{"compound": "C10H16Br2N2Ni", "space_group": "P-1", "method": "r2SCAN+rVV10", "average partial charge on nitrogen by Bader partitioning [e]": -1.22, "average partial charge on hydrogen by Bader partitioning [e]": 0.07, "average partial charge on nickel by Bader partitioning [e]": 1.04, "average partial charge on carbon by Bader partitioning [e]": 0.16, "average partial charge on bromine by Bader partitioning [e]": -0.62}
{"compound": "CoLiNa4F8", "space_group": "Cmmm", "method": "HSE06 hybrid DFT", "theoretical Eg [eV]": 4.1}
{"compound": "CsRb2Pb2Br7", "space_group": "C2/m", "method": "r2SCAN shifted to the HSE06 gap+SOC", "principal index of refraction at λ = 589 nm with vibration direction 6° from c": 2.10, "index of refraction for b-polarized light (589 nm)": 2.24, "refractive index (589 nm, nearly ⊥ bc plane)": 2.25}
{"compound": "Al2Nb", "space_group": "Cmmm", "method": "r2SCAN meta-GGA", "compression modulus [GPa]": 136}
{"compound": "KTbC2O6", "space_group": "C2/c", "method": "HSE06 hybrid DFT", "remark": "4f levels left out", "theoretical minimum direct energy gap [eV]": 6.20}
{"compound": "MgSbF6", "space_group": "R-3", "method": "r2SCAN meta-GGA", "electron occupation of the 5s subshell per antimony atom": 1.3, "VBM-referenced center of mass of the occupied Sb 5s partial DOS [eV]": -7.11, "electron occupation of the 5p subshell per antimony atom": 0.9, "VBM-referenced center of mass of the occupied Sb 5p partial DOS [eV]": -7.43, "electron occupation of the 2p subshell per fluorine atom": 5.7, "VBM-referenced center of mass of the occupied F 2p partial DOS [eV]": -5.52}
{"compound": "AlGa2ZnSr", "space_group": "I-4m2", "method": "r2SCAN meta-GGA", "remark": "metallic, and in good metals electrons carry most of the heat", "bulk-to-shear modulus ratio": 1.24, "compressional wave velocity [km s⁻¹]": 4.98, "sound velocity vT (shear mode) [km s⁻¹]": 3.11, "mean sound velocity vm [km s⁻¹]": 3.43, "Debye temperature θD [K]": 373, "κ_min [W m-1 K-1]": 0.83}
{"compound": "BaFr6F8", "space_group": "Fm-3m", "method": "r2SCAN meta-GGA", "ΔHf [eV/atom]": -3.0}